Formula, Symmetry, Case, observed, Functional, Remark, Result
RbLiZnF6, P312, +1.5% uniaxial strain along [0001], -, DFT-LDA, "doubtful: the average over energy may be far from the value at the Fermi level itself, and can even change the other way", D(E) averaged from about 0.2 eV below to about 0.2 eV above EF 1.226 states/eV per atom
SrPdZnGa2, "I-4m2, tetragonal", -, -, PET-OMAD-S (machine-learned potential), -, ΔHf -0.53 eV atom⁻¹
Sn4Si3C, "P3m1, trigonal", under biaxial strain of +0.75% in the (0001) plane, -, HSE06 hybrid DFT, -, theoretical band gap 0.00 eV
ordered Ti0.5Zr0.5S1.5Se0.5, "Cm, monoclinic", -, -, r²SCAN+rVV10, -, ΔHf -1.65 eV atom⁻¹
AcSCl, "F-43m, cubic", -, -, PET-OMat-S (machine-learned potential), without LO-TO splitting, highest Γ-point phonon frequency 210 cm^-1
MoAg3, Pmmm, -, -, DFT-LDA, doubtful, average vF 3.348 10⁵ m/s
CaAgPtGe2, "I-4m2, tetragonal", -, -, r2SCAN meta-GGA, -, theoretical band gap 0.00 eV
Ti3Cu, "Pm-3n, cubic", -, -, N12, -, bulk modulus B 121 GPa
2H-WTe2, P63/mmc, +0.8% uniaxial strain along [0001], "WTe2 (1T', 6-layer polytype): band gap = 0.06 eV (quantum spin Hall monolayer on bilayer graphene/6H-SiC, ARPES)", HSE06 hybrid DFT, "doubtful: the k-points may have missed a band edge, or a crossing of bands", theoretical band gap 1.32 eV
ScGaAu2O6, "P2/m, monoclinic", -, -, vdW-DF-C09, -, theoretical minimum direct energy gap 0.890 eV
Ta4WCr, "P4/mmm, tetragonal", -, -, HSEsol, -, theoretical band gap 0.00 eV
Ta3Tl, "P4/mmm, tetragonal", under 4.5 GPa pressure, -, DFT (PBEsol), without LO-TO splitting, highest Γ-point phonon frequency 189 cm^-1